Simulation summary

an O vacancy near the interface of amorphous HfO2 on monolayer WSe2, 2.0 Å into the amorphous HfO2 from interface 1, at a site bonded to 3 Hf, Fermi level at the VBM of monolayer WSe2, against O2 molecules by HISS (remark: one site in one model; not checked against measurements) -> formation energy (charge +1) 5.17 eV, formation energy (charge 0) 6.89 eV
Ru(cyclo[C(CH2CH2)CHCHCHCH])(EtCp) adsorbed on Al/Ru-terminated RuAl(110) by optB88-vdW//rev-vdW-DF2 (remark: the same calculation in rev-vdW-DF2 missed its lab check; an adsorbate's ring lies on the surface, and has nearly left its metal) -> formation energy (against Ru(s), CH4(g) and H2(g)) 12.18 eV